Simulation summary

We ran hybrid DFT (HSE06) on CsFe2O4 [P1, triclinic] and found that its net magnetic moment μ is 0.00 μB/atom.
We ran DFT (r2SCAN) on Au3Li2Mn4 [Aem2, orthorhombic] and found that its maximum local magnetic moment is 4.03 μB, its volume magnetization μ_0M is 0.00 T, its modulus of the electron spin polarization P(E_F) is 0.0 % and its ferromagnetic stabilization energy relative to the lowest competing magnetic order is -316.3 meV per magnetic atom.
We ran r²SCAN+U on Cl4LiTi [I-4m2, tetragonal] and found that its density ρ is 2.42 g/cc and its E_hull (compound itself excluded from the hull) is 66 meV atom⁻¹.
We ran DFT (r2SCAN) on BaAuIn2 [Cmcm] and found that its net magnetic moment μ is 0.00 μB/atom.